HfO2:Ti (Pca2₁, Ti on 6.25% of cation sites), in-plane lattice fixed to the polar phase's (111) plane at +1% biaxial strain, most stable orientation of this phase, one Hf30Ti2O64 special quasirandom structure by r2SCAN+rVV10 (remark: not checked against measurements) → shortest edge of the pseudocubic cell 5.016 Å, middle edge of the pseudocubic cell 5.043 Å, longest edge of the pseudocubic cell 5.253 Å